At the DFT-r2SCAN level, barium magnesium antimonide (BaMg2Sb2) (P-3m1) shows a density of 4.38 g/cm³, an energy above competing phases of -112 meV/atom and a cohesive energy of 3.08 eV/atom. When BaMg2Sb2 (P-3m1) is measured, the density is 4.47 g/cm³ (Al2CaSi2 type, X-ray density).
According to DFT-r2SCAN, Rb4GeO4 (P21/c) has a density of 4.24 g/cm³, an energy above competing phases of -56 meV/atom and a cohesive energy of 3.79 eV/atom.